amorphous In-Zn oxide (In:Zn = 1:3), O atom (neighbours Zn at 1.98 Å (which has 4 O), Zn at 2.09 Å (4 O), In at 2.13 Å (5 O), In at 2.14 Å (5 O)), defect-free, quenched sample 3, rearranged to a lower form, 1 eV broadening, energy scale calibrated to ZnO's measured peak
functional: LAK with a full core hole on r²SCAN geometries
remark: not checked against measurements; a learned potential made the glass
σ$_{peak}$ (O K-edge absorption, 1st of 4 peaks): 0.73 Mb
absolute height of the 2nd of 4 peaks in the oxygen K-edge absorption spectrum: 0.90 Mb
O K-edge NEXAFS cross section at the 3rd of 4 maxima: 0.95 Mb
cross section at the 4th of 4 maxima in the O K-edge XANES: 0.36 Mb

amorphous 2:1:2 indium-gallium-zinc oxide, O atom (neighbours Zn at 1.93 Å (which has 4 O), Zn at 1.98 Å (4 O), Zn at 2.00 Å (4 O), In at 2.11 Å (5 O); 2.29 Å from the defect) at an O vacancy (charge +2; the missing O was bonded to 1 Ga and 3 Zn; nearest metals Ga at 1.8 Å, Zn at 2.0 Å, Zn at 2.2 Å, Zn at 2.7 Å and In at 3.6 Å), 1 eV broadening, energy scale calibrated to ZnO's measured peak
functional: r²SCAN with half a core hole
remark: not checked against measurements; a learned potential made the glass
σ$_{peak}$ (O K-edge absorption, 1st of 2 peaks): 0.69 Mb
absolute height of the 2nd of 2 peaks in the oxygen K-edge absorption spectrum: 1.62 Mb

amorphous In-Ga-Zn oxide (In:Ga:Zn = 5:1:3), O atom (neighbours Zn at 1.96 Å (which has 4 O), In at 2.18 Å (6 O), In at 2.19 Å (6 O), In at 2.20 Å (6 O)), defect-free, quenched sample 1, 1 eV broadening, energy scale calibrated to ZnO's measured peak
functional: LAK with a full core hole on r²SCAN geometries
remark: not checked against measurements; a learned potential made the glass
σ$_{peak}$ (O K-edge absorption, 1st of 3 peaks): 0.82 Mb
absolute height of the 2nd of 3 peaks in the oxygen K-edge absorption spectrum: 0.75 Mb
O K-edge NEXAFS cross section at the 3rd of 3 maxima: 0.67 Mb

amorphous 1:1:2 indium-gallium-zinc oxide, O atom (neighbours Zn at 1.93 Å (which has 4 O), Zn at 2.01 Å (4 O), Zn at 2.03 Å (4 O), In at 2.11 Å (5 O)), defect-free, quenched sample 2, 1 eV broadening, energy scale calibrated to ZnO's measured peak
functional: LAK with a full core hole on r²SCAN geometries
remark: not checked against measurements; a learned potential made the glass
σ$_{peak}$ (O K-edge absorption, 1st of 3 peaks): 1.15 Mb
absolute height of the 2nd of 3 peaks in the oxygen K-edge absorption spectrum: 0.82 Mb
O K-edge NEXAFS cross section at the 3rd of 3 maxima: 0.43 Mb

amorphous InGaZnO4, O atom (neighbours In at 2.08 Å (which has 5 O), In at 2.11 Å (5 O), In at 2.14 Å (6 O)), defect-free, quenched sample 4, 1 eV broadening, energy scale calibrated to ZnO's measured peak
functional: r²SCAN with a full core hole
remark: not checked against measurements; a learned potential made the glass
σ$_{peak}$ (O K-edge absorption, 1st of 4 peaks): 0.85 Mb
absolute height of the 2nd of 4 peaks in the oxygen K-edge absorption spectrum: 0.70 Mb
O K-edge NEXAFS cross section at the 3rd of 4 maxima: 0.83 Mb
cross section at the 4th of 4 maxima in the O K-edge XANES: 0.36 Mb

amorphous 2:1:1 indium-gallium-zinc oxide, O atom (neighbours Ga at 1.87 Å (which has 5 O), In at 2.09 Å (4 O), In at 2.19 Å (5 O); 1.52 Å from the defect) at an O vacancy (charge +2; the missing O was bonded to 2 In, 1 Ga and 1 Zn; nearest metals In at 2.1 Å, Zn at 2.4 Å, Ga at 2.4 Å, In at 2.7 Å and In at 3.5 Å), 1 eV broadening, energy scale calibrated to ZnO's measured peak
functional: r²SCAN with a full core hole
remark: not checked against measurements; a learned potential made the glass; the structure isn't a minimum in HSE06
σ$_{peak}$ (O K-edge absorption, 1st of 4 peaks): 1.11 Mb
absolute height of the 2nd of 4 peaks in the oxygen K-edge absorption spectrum: 0.64 Mb
O K-edge NEXAFS cross section at the 3rd of 4 maxima: 0.64 Mb
cross section at the 4th of 4 maxima in the O K-edge XANES: 0.48 Mb

amorphous 5:1:6 indium-gallium-zinc oxide, O atom (neighbours Zn at 1.95 Å (which has 4 O), Zn at 1.98 Å (4 O), Zn at 1.99 Å (3 O), Zn at 2.00 Å (4 O); 2.34 Å from the defect) at an O vacancy (charge 0; the missing O was bonded to 1 In and 3 Zn; nearest metals In at 1.5 Å, Zn at 1.8 Å, Zn at 1.9 Å, Zn at 2.6 Å and Zn at 3.0 Å), 1 eV broadening, energy scale calibrated to ZnO's measured peak
functional: r²SCAN with half a core hole
remark: not checked against measurements; a learned potential made the glass
σ$_{peak}$ (O K-edge absorption, 1st of 2 peaks): 1.35 Mb
absolute height of the 2nd of 2 peaks in the oxygen K-edge absorption spectrum: 0.59 Mb

amorphous In-Ga-Zn oxide (In:Ga:Zn = 3:1:2), O atom (neighbours Zn at 1.92 Å (which has 5 O), In at 2.07 Å (5 O), In at 2.10 Å (6 O)), defect-free, quenched sample 1, 1 eV broadening, energy scale calibrated to ZnO's measured peak
functional: r²SCAN with a full core hole
remark: not checked against measurements; a learned potential made the glass
σ$_{peak}$ (O K-edge absorption, 1st of 3 peaks): 0.74 Mb
absolute height of the 2nd of 3 peaks in the oxygen K-edge absorption spectrum: 0.86 Mb
O K-edge NEXAFS cross section at the 3rd of 3 maxima: 0.49 Mb

amorphous 4:2:3 indium-gallium-zinc oxide, O atom (neighbours Ga at 1.81 Å (which has 4 O), Ga at 1.85 Å (4 O), Zn at 2.13 Å (4 O), In at 2.35 Å (6 O); 3.1 Å from the defect) at an O vacancy (charge +2; the missing O was bonded to 1 In, 1 Ga and 2 Zn; nearest metals Zn at 2.3 Å, Zn at 2.3 Å, Ga at 2.9 Å, Ga at 3.2 Å and In at 3.7 Å), 1 eV broadening, energy scale calibrated to ZnO's measured peak
functional: r²SCAN with a full core hole
remark: not checked against measurements; a learned potential made the glass; includes a lasting rearrangement of the glass
σ$_{peak}$ (O K-edge absorption, 1st of 2 peaks): 1.31 Mb
absolute height of the 2nd of 2 peaks in the oxygen K-edge absorption spectrum: 0.54 Mb

amorphous oxide of In and Ga in the atomic ratio 3:1, O atom (of a hydroxyl; neighbours In at 2.12 Å (which has 5 O), In at 2.28 Å (6 O), In at 2.30 Å (6 O); H at 0.987 Å; 0.99 Å from the defect) at interstitial H (charge +1; as a hydroxyl; nearest metals In at 2.4 Å, Ga at 2.7 Å, In at 2.7 Å, In at 2.8 Å and In at 2.9 Å), 1 eV broadening, energy scale calibrated to ZnO's measured peak
functional: r²SCAN with half a core hole
remark: not checked against measurements; a learned potential made the glass
σ$_{peak}$ (O K-edge absorption, 1st of 3 peaks): 0.75 Mb
absolute height of the 2nd of 3 peaks in the oxygen K-edge absorption spectrum: 0.99 Mb
O K-edge NEXAFS cross section at the 3rd of 3 maxima: 1.05 Mb

In$_{2}$O$_{3}$ with an amorphous structure, O atom (neighbours In at 2.15 Å (which has 5 O), In at 2.15 Å (5 O), In at 2.18 Å (5 O), In at 2.41 Å (5 O)), defect-free, quenched sample 2, 1 eV broadening, energy scale calibrated to ZnO's measured peak
functional: r²SCAN with half a core hole
remark: not checked against measurements; a learned potential made the glass
σ$_{peak}$ (O K-edge absorption, 1st of 3 peaks): 1.32 Mb
absolute height of the 2nd of 3 peaks in the oxygen K-edge absorption spectrum: 0.83 Mb
O K-edge NEXAFS cross section at the 3rd of 3 maxima: 0.55 Mb

Ga$_{2}$O$_{3}$ with an amorphous structure, O atom (neighbours Ga at 1.87 Å (which has 4 O), Ga at 1.90 Å (4 O), Ga at 1.92 Å (4 O); 2.81 Å from the defect) at an O vacancy (charge 0; the missing O was bonded to 3 Ga; nearest metals Ga at 1.5 Å, Ga at 1.6 Å, Ga at 2.2 Å, Ga at 3.4 Å and Ga at 3.5 Å), 1 eV broadening, energy scale calibrated to ZnO's measured peak
functional: r²SCAN with half a core hole
remark: not checked against measurements; a learned potential made the glass
σ$_{peak}$ (O K-edge absorption, 1st of 3 peaks): 1.36 Mb
absolute height of the 2nd of 3 peaks in the oxygen K-edge absorption spectrum: 1.24 Mb
O K-edge NEXAFS cross section at the 3rd of 3 maxima: 0.44 Mb

amorphous oxide of In and Zn in the atomic ratio 1:1, O atom (neighbours Zn at 1.87 Å (which has 4 O), Zn at 2.01 Å (5 O), In at 2.18 Å (6 O), In at 2.18 Å (6 O)), defect-free, quenched sample 3, 1 eV broadening, energy scale calibrated to ZnO's measured peak
functional: r²SCAN with a full core hole
remark: not checked against measurements; a learned potential made the glass
σ$_{peak}$ (O K-edge absorption, 1st of 2 peaks): 1.02 Mb
absolute height of the 2nd of 2 peaks in the oxygen K-edge absorption spectrum: 0.94 Mb

amorphous In-Ga-Zn oxide (In:Ga:Zn = 1:1:4), O atom (neighbours Zn at 1.87 Å (which has 3 O), Zn at 2.02 Å (5 O), Zn at 2.06 Å (4 O), Zn at 2.14 Å (5 O)), defect-free, quenched sample 1, 1 eV broadening, energy scale calibrated to ZnO's measured peak
functional: LAK with a full core hole on r²SCAN geometries
remark: not checked against measurements; a learned potential made the glass
σ$_{peak}$ (O K-edge absorption, 1st of 4 peaks): 0.90 Mb
absolute height of the 2nd of 4 peaks in the oxygen K-edge absorption spectrum: 0.78 Mb
O K-edge NEXAFS cross section at the 3rd of 4 maxima: 0.70 Mb
cross section at the 4th of 4 maxima in the O K-edge XANES: 0.46 Mb

amorphous 4:1:1 indium-gallium-zinc oxide, O atom (neighbours In at 2.06 Å (which has 5 O), In at 2.13 Å (5 O), In at 2.21 Å (5 O), In at 2.45 Å (5 O); 2.4 Å from the defect) at an O vacancy (charge +2; the missing O was bonded to 2 In and 2 Ga; nearest metals Ga at 2.2 Å, In at 2.3 Å, In at 2.5 Å, Ga at 2.8 Å and Zn at 3.3 Å), 1 eV broadening, energy scale calibrated to ZnO's measured peak
functional: r²SCAN with half a core hole
remark: not checked against measurements; a learned potential made the glass; includes a lasting rearrangement of the glass
σ$_{peak}$ (O K-edge absorption, 1st of 5 peaks): 1.20 Mb
absolute height of the 2nd of 5 peaks in the oxygen K-edge absorption spectrum: 0.80 Mb
O K-edge NEXAFS cross section at the 3rd of 5 maxima: 0.73 Mb
cross section at the 4th of 5 maxima in the O K-edge XANES: 0.59 Mb
cross section at the 5th of 5 maxima in the O K-edge XANES: 0.55 Mb

amorphous 10:1:1 indium-gallium-zinc oxide, O atom (neighbours In at 2.07 Å (which has 5 O), In at 2.10 Å (6 O), In at 2.10 Å (6 O)), defect-free, quenched sample 2, 1 eV broadening, energy scale calibrated to ZnO's measured peak
functional: LAK with a full core hole on r²SCAN geometries
remark: not checked against measurements; a learned potential made the glass
σ$_{peak}$ (O K-edge absorption, 1st of 2 peaks): 0.94 Mb
absolute height of the 2nd of 2 peaks in the oxygen K-edge absorption spectrum: 0.89 Mb

amorphous 2:2:1 indium-gallium-zinc oxide, O atom (neighbours Zn at 1.91 Å (which has 4 O), Zn at 1.98 Å (3 O), In at 2.11 Å (6 O)), defect-free, quenched sample 3, 1 eV broadening, energy scale calibrated to ZnO's measured peak
functional: r²SCAN with half a core hole
remark: not checked against measurements; a learned potential made the glass
σ$_{peak}$ (O K-edge absorption, 1st of 3 peaks): 0.92 Mb
absolute height of the 2nd of 3 peaks in the oxygen K-edge absorption spectrum: 0.89 Mb
O K-edge NEXAFS cross section at the 3rd of 3 maxima: 0.42 Mb

amorphous 1:3:6 indium-gallium-zinc oxide, O atom (neighbours Ga at 1.84 Å (which has 4 O), Zn at 2.04 Å (4 O), Zn at 2.06 Å (4 O), In at 2.20 Å (6 O); 3.68 Å from the defect) at an O vacancy (charge +2; the missing O was bonded to 2 In, 1 Ga and 1 Zn; nearest metals In at 2.0 Å, Zn at 2.2 Å, Ga at 2.3 Å, In at 2.7 Å and Zn at 3.3 Å), 1 eV broadening, energy scale calibrated to ZnO's measured peak
functional: LAK with a full core hole on r²SCAN geometries
remark: not checked against measurements; a learned potential made the glass; includes a lasting rearrangement of the glass
σ$_{peak}$ (O K-edge absorption, 1st of 3 peaks): 1.21 Mb
absolute height of the 2nd of 3 peaks in the oxygen K-edge absorption spectrum: 0.97 Mb
O K-edge NEXAFS cross section at the 3rd of 3 maxima: 0.53 Mb

amorphous In-Ga-Zn oxide (In:Ga:Zn = 3:1:1), mean spectrum of 8 random O atoms, defect-free, quenched sample 3, 1 eV broadening, energy scale calibrated to ZnO's measured peak
functional: r²SCAN with half a core hole
remark: not checked against measurements; a learned potential made the glass
σ$_{peak}$ (O K-edge absorption, 1st of 2 peaks): 0.93 Mb
absolute height of the 2nd of 2 peaks in the oxygen K-edge absorption spectrum: 0.96 Mb

amorphous In-Ga oxide (In:Ga = 1:1), O atom (neighbours Ga at 1.89 Å (which has 5 O), In at 2.13 Å (5 O), In at 2.14 Å (6 O)), defect-free, quenched sample 4, 1 eV broadening, energy scale calibrated to ZnO's measured peak
functional: r²SCAN with half a core hole
remark: not checked against measurements; a learned potential made the glass
σ$_{peak}$ (O K-edge absorption, 1st of 3 peaks): 1.00 Mb
absolute height of the 2nd of 3 peaks in the oxygen K-edge absorption spectrum: 0.87 Mb
O K-edge NEXAFS cross section at the 3rd of 3 maxima: 0.75 Mb